Calculated properties

Neutral Mg_Co in CoRhMgSi (F-43m, no. 216) (supercell size: 32 atoms, reference: pure elements) was studied in SCAN (remark: doubtful: it includes the strain energy of another functional's geometry), where its formation energy equals 1.36 eV.
Within rVV10, a neutral S-on-Se antisite (site 8 of 9) in Ti2Sn3SSe9 (P1) (30-atom cell) is found to have a mean outward shift of the defect site's first shell of neighbours of -0.053 Å and a largest shift of a host atom of 0.113 Å.
A (110) slab of FeTi3N (Cmcm, no. 63) (slab thickness = 8.6 Å) was studied in LDA, where its density of states within about 0.2 eV of the Fermi level equals 0.792 states/eV per atom.
Within PET-MAD-S 1.6+D3(BJ) (machine-learned potential), NaAg4Cl5 (I4/mmm) is found to have a lowest optical phonon at the zone centre (negative if imaginary) of 10.95 cm⁻¹.